Task: estimate the r²SCAN shifted to the HSE06 gap result for double perovskite EuBa2SbO6.
Answer: lowest photon energy with direct absorption coefficient α_dir ≥ 10 μm⁻¹ 4.00 eV, α_dir(589 nm) 0.00 per μm and ideal solar cell efficiency η (thickness L = 0.5 μm, direct absorption) 0.4 %

Task: estimate the r²SCAN+rVV10 shifted to the HSE06 gap result for Rb2CaMgBr6 (space group Fm-3m).
Answer: lowest photon energy with direct absorption coefficient α_dir ≥ 10 μm⁻¹ 6.29 eV, α_dir(589 nm) 0.00 per μm and ideal solar cell efficiency η (thickness L = 0.5 μm, direct absorption) 0.0 %

Task: estimate the r²SCAN shifted to the HSE06 gap result for Prussian blue analogue CdPdC6N6.
Answer: lowest photon energy with direct absorption coefficient α_dir ≥ 10 μm⁻¹ 5.97 eV, α_dir(589 nm) 0.00 per μm and ideal solar cell efficiency η (thickness L = 0.5 μm, direct absorption) 0.0 %

Task: estimate the r²SCAN shifted to the HSE06 gap result for Fr2TlYF6 (space group Fm-3m).
Answer: lowest photon energy with direct absorption coefficient α_dir ≥ 10 μm⁻¹ 6.25 eV, α_dir(589 nm) 0.00 per μm and ideal solar cell efficiency η (thickness L = 0.5 μm, direct absorption) 0.0 %

Q: What does r²SCAN+U shifted to the HSE06 gap give for In2FeNaF6 (space group Fm-3m)?
A: The lowest photon energy with direct absorption coefficient α_dir ≥ 10 μm⁻¹ is 4.79 eV, the α_dir(589 nm) is 0.00 per μm and the ideal solar cell efficiency η (thickness L = 0.5 μm, direct absorption) is 3.9 %.

Q: What does r²SCAN shifted to the HSE06 gap give for Li6O5PBr (space group F-43m)?
A: The lowest photon energy with direct absorption coefficient α_dir ≥ 10 μm⁻¹ is 8.05 eV, the α_dir(589 nm) is 0.00 per μm and the ideal solar cell efficiency η (thickness L = 0.5 μm, direct absorption) is 0.0 %.

Q: What does r²SCAN+U shifted to the HSE06 gap give for pyrochlore Ni2Hg2SF6?
A: The lowest photon energy with direct absorption coefficient α_dir ≥ 10 μm⁻¹ is 5.25 eV, the α_dir(589 nm) is 0.00 per μm and the ideal solar cell efficiency η (thickness L = 0.5 μm, direct absorption) is 0.1 %.

Task: estimate the r²SCAN shifted to the HSE06 gap with spin–orbit coupling result for InKFr2F6 (space group Fm-3m).
Answer: lowest photon energy with direct absorption coefficient α_dir ≥ 10 μm⁻¹ 8.19 eV, α_dir(589 nm) 0.00 per μm and ideal solar cell efficiency η (thickness L = 0.5 μm, direct absorption) 0.0 %

Task: estimate the r²SCAN+rVV10 shifted to the HSE06 gap result for Li3N12H36AsSe4 (space group I-43m).
Answer: lowest photon energy with direct absorption coefficient α_dir ≥ 10 μm⁻¹ 3.53 eV, α_dir(589 nm) 0.00 per μm and ideal solar cell efficiency η (thickness L = 0.5 μm, direct absorption) 1.1 %

Q: What does r²SCAN+U shifted to the HSE06 gap give for cubic perovskite URbO3?
A: The lowest photon energy with direct absorption coefficient α_dir ≥ 10 μm⁻¹ is 4.96 eV, the α_dir(589 nm) is 0.00 per μm and the ideal solar cell efficiency η (thickness L = 0.5 μm, direct absorption) is 0.0 %.

Task: estimate the r²SCAN shifted to the HSE06 gap result for Cs3(NH3)4H3 (space group I-43d).
Answer: lowest photon energy with direct absorption coefficient α_dir ≥ 10 μm⁻¹ 5.33 eV, α_dir(589 nm) 0.00 per μm and ideal solar cell efficiency η (thickness L = 0.5 μm, direct absorption) 0.0 %

Q: What does r²SCAN+rVV10 shifted to the HSE06 gap give for Cs2LiCmI6 (space group Fm-3m)?
A: The lowest photon energy with direct absorption coefficient α_dir ≥ 10 μm⁻¹ is 4.87 eV, the α_dir(589 nm) is 0.00 per μm and the ideal solar cell efficiency η (thickness L = 0.5 μm, direct absorption) is 0.0 %.